Q: What does HSE give for TlNaCs$_2$I$_4$ (space group P2/m)?
A: The calculated E$_g$ is 4.02 eV.